Simulation summary

Calculations on Ba₂SrAg in Pnma with r2SCAN yield an average DOS within approximately ±0.4 eV of the Fermi level of 1.174 states/eV per atom. Calculations on Ni4AuS8 in F-43m with TM yield an average DOS within approximately ±0.4 eV of the Fermi level of 0.546 states/eV per atom. Calculations on a neutral Zn antisite on the Al site in Fe₂ZnAl in P4/mmm (32-atom supercell) with r2SCAN yield an average DOS within approximately ±0.4 eV of the Fermi level of 0.528 states/eV per atom, a degree of spin polarisation around EF of -38.55 %, a total spin magnetic moment of the cell of 38.55 Bohr magnetons and a maximum local spin moment of 2.642 Bohr magnetons. Calculations on the neutral Hg vacancy in Cu₂HgSnS₂Te₂ in C2 (32-atom supercell) with r2SCAN yield an average DOS within approximately ±0.4 eV of the Fermi level of 0.407 states/eV per atom. With r2SCAN, we obtain for the neutral C vacancy in Y₂Sc₂CSb₂ in I4/mmm (35-atom supercell) an average DOS within approximately ±0.4 eV of the Fermi level of 0.790 states/eV per atom. Calculations on the neutral Hf vacancy (12-fold site) in Hf₃Cu₆Ga₅ in C2/m (28-atom supercell) with PBEsol yield an average DOS within approximately ±0.4 eV of the Fermi level of 0.444 states/eV per atom. Calculations on D022 NbAl₃ in I4/mmm with r2SCAN yield an average DOS within approximately ±0.4 eV of the Fermi level of 0.154 states/eV per atom. Calculations on a neutral P antisite on the Ti site in TiIrP in Pnma (24-atom supercell) with PBEsol yield an average DOS within approximately ±0.4 eV of the Fermi level of 0.423 states/eV per atom. Calculations on Mn substituting for Ru in Hf2MoRu in P4/mmm (1 in 8) with r2SCAN yield an average DOS within approximately ±0.4 eV of the Fermi level of 0.905 states/eV per atom. With HISS, we obtain for Zr₂BiAs in P6₃/mmc an average DOS within approximately ±0.4 eV of the Fermi level of 0.234 states/eV per atom. With OFR2, we obtain for InSb in P4/nmm an average DOS within approximately ±0.4 eV of the Fermi level of 0.363 states/eV per atom. Calculations on PtNi3Ge2 in P4mm with r2SCAN yield an average DOS within approximately ±0.4 eV of the Fermi level of 0.270 states/eV per atom. With AM05, we obtain for the neutral Pd vacancy in BaLaPd₂As₂ in P3̄m1 (24-atom supercell) an average DOS within approximately ±0.4 eV of the Fermi level of 0.377 states/eV per atom. With vdW-DF-C09, we obtain for a Sb-for-Cr substitution in WCr₄Al in F4̄3m (1 in every 16 substituted) an average DOS within approximately ±0.4 eV of the Fermi level of 0.663 states/eV per atom. With LDA, we obtain for neutral interstitial B in UFe₂B₆ in Immm (27-atom supercell) an average DOS within approximately ±0.4 eV of the Fermi level of 0.791 states/eV per atom, a degree of spin polarisation around EF of 13.08 %, a total spin magnetic moment of the cell of 2.01 Bohr magnetons and a maximum local spin moment of 0.841 Bohr magnetons. Calculations on HfV₃Ga₂N₂ in P3m1 with MS0 yield an average DOS within approximately ±0.4 eV of the Fermi level of 0.623 states/eV per atom.